* α-cristobalite SiO₂(101) with OSi(CH3)3 and OH surface densities of 2.4 and 2.4 nm⁻², respectively, band of the antisymmetric C-H stretch of CH3 bonded to Si (24 modes per cell), 1.6 nm² cell: PBEsol (remark: not checked against measurements; one of several forms of this termination; rough, from few k-points) IR band intensity per simulation cell (sum over both field directions parallel to the surface) 77 km/mol
* a-Al₂O₃ terminated by OH at an areal density of 7.2 nm⁻², band of the O-H stretch of hydrogen-bonded OH bonded to two Al (one mode per cell), 1.1 nm² cell: PBEsol (remark: not checked against measurements; one small patch, and a learned potential made the glass; rough, from few k-points) IR band intensity per simulation cell (sum over both field directions parallel to the surface) 1400 km/mol